First-principles data

When MgNi4Al3 (R-3m) is calculated with r²SCAN, the reflectance at a wavelength of 450 nm is 49 %, the reflectance at a wavelength of 550 nm is 39 %, the reflectance at a wavelength of 633 nm is 42 % and the reflectance at a wavelength of 650 nm is 44 %. When Y2Pd4CuAs3 (P-4m2) is calculated with r²SCAN, the reflectance at a wavelength of 450 nm is 44 %, the reflectance at a wavelength of 550 nm is 47 %, the reflectance at a wavelength of 633 nm is 51 % and the reflectance at a wavelength of 650 nm is 51 %. We ran r²SCAN on LaYPd4Sn2 (R-3m) and found that its reflectance at a wavelength of 450 nm is 33 %, its reflectance at a wavelength of 550 nm is 41 %, its reflectance at a wavelength of 633 nm is 46 % and its reflectance at a wavelength of 650 nm is 47 %. When Hf2RhSi2 (P4/mbm) is calculated with r²SCAN, the reflectance at a wavelength of 450 nm is 50 %, the reflectance at a wavelength of 550 nm is 47 %, the reflectance at a wavelength of 633 nm is 52 % and the reflectance at a wavelength of 650 nm is 52 %. We ran r²SCAN on Pd3SbAs (C2/m) and found that its reflectance at a wavelength of 450 nm is 54 %, its reflectance at a wavelength of 550 nm is 60 %, its reflectance at a wavelength of 633 nm is 64 % and its reflectance at a wavelength of 650 nm is 65 %. When Sc8As3NS3 (R-3m) is calculated with r²SCAN, the reflectance at a wavelength of 450 nm is 33 %, the reflectance at a wavelength of 550 nm is 30 %, the reflectance at a wavelength of 633 nm is 28 % and the reflectance at a wavelength of 650 nm is 27 %. We ran r²SCAN on ScPt (Pnma) and found that its reflectance at a wavelength of 450 nm is 47 %, its reflectance at a wavelength of 550 nm is 50 %, its reflectance at a wavelength of 633 nm is 46 % and its reflectance at a wavelength of 650 nm is 46 %. When Ti5CN4 (Immm) is calculated with r²SCAN, the reflectance at a wavelength of 450 nm is 25 %, the reflectance at a wavelength of 550 nm is 24 %, the reflectance at a wavelength of 633 nm is 63 % and the reflectance at a wavelength of 650 nm is 69 %. We ran r²SCAN on Ca2PdZn4Ge3 (P-4m2) and found that its reflectance at a wavelength of 450 nm is 53 %, its reflectance at a wavelength of 550 nm is 49 %, its reflectance at a wavelength of 633 nm is 46 % and its reflectance at a wavelength of 650 nm is 45 %. We ran r²SCAN on BaSrF2 (R-3m) and found that its reflectance at a wavelength of 450 nm is 20 %, its reflectance at a wavelength of 550 nm is 28 %, its reflectance at a wavelength of 633 nm is 36 % and its reflectance at a wavelength of 650 nm is 37 %. We ran r²SCAN on Rb4NaZn3F12 (Im-3m) and found that its reflectance at a wavelength of 450 nm is 9 %, its reflectance at a wavelength of 550 nm is 3 %, its reflectance at a wavelength of 633 nm is 3 % and its reflectance at a wavelength of 650 nm is 2 %. When InTi4S8 (R-3m) is calculated with r²SCAN, the reflectance at a wavelength of 450 nm is 28 %, the reflectance at a wavelength of 550 nm is 37 %, the reflectance at a wavelength of 633 nm is 37 % and the reflectance at a wavelength of 650 nm is 35 %.